Simulation summary

* BaMn2Ru4O11 (C2/c, #15): r²SCAN density 6.78 g cm⁻³, ΔE vs. competing phases 24 meV/atom, crystal binding energy relative to isolated atoms 5.25 eV per atom
* CaAg4Ga2 (I4/mmm, #139): r²SCAN density 7.74 g cm⁻³, ΔE vs. competing phases 96 meV/atom, crystal binding energy relative to isolated atoms 2.91 eV per atom, total density of states (TDOS) at EF 0.30 per eV per atom